Computed values

crystal  case  method  remark  result
otherwise H-passivated Si(111) surface  reaction Ge2H6(g) → Ge2H5* + H* (dissociative adsorption) at two neighbouring top atoms (bare Si and bare Si), 1.15 nm² supercell  r²SCAN+rVV10  -  zero-point vibrational contribution to the activation energy out of the adsorbed precursor state -0.03 eV; zero-point energy correction to the transition-state energy relative to the separated reactants -0.03 eV; ZPE shift of the initial-state adsorption energy (before reaction) 0.00 eV; ZPE correction to the reaction energy, separated reactants → product 0.04 eV
a-SiO2 with 4.1 Si-CH3 groups/nm²  etch step (*O)2Si(CH3)2 + HCl(g) → (*O)SiCl(CH3)2 + *OH (HCl breaking the Si-O back bond), Si site with initial bond lengths Si-O 1.64, 1.65 Å and Si-C 1.84, 1.85 Å, breaking the 1.65 Å bond, 1.45 nm² cell  r²SCAN+rVV10  one patch of a glass that a learned potential made; one site of one small amorphous model  barrier ZPE correction (referenced to the adsorbed initial state) 0.08 eV; ZPE correction to the transition-state energy relative to the separated reactants 0.12 eV; zero-point energy term in the adsorption energy of the pre-reaction complex 0.04 eV